Task: estimate the r²SCAN on r²SCAN+rVV10 geometries result for a surface Hf atom (bonded to 5 O, and to O of the adsorbate; 0.8 Å below the adsorbate-free surface's top heavy atom) beside reacted O3 (split into O2 (on Hf) and O (on Hf and O)) on bare monoclinic HfO2(001) (coverage 0.95 per nm²) (remark: the surface is metastable, as it has a lower form; other products may be lower).
Answer: ground-state Bader charge of Hf 2.53 e and final-state partial charge on Hf from Bader analysis, including the charge of the core hole 2.66 e